Simulation summary

When the In$_{2}$MgSe$_{4}$(1 0 0) surface (space group I$\bar{4}$) is calculated with DD-RSH-CAM, with the vacuum from r²SCAN+rVV10, the E$_{vac}$ − E$_{VBM}$ (DD-RSH-CAM) is 7.44 eV and the DD-RSH-CAM electron affinity is 4.63 eV.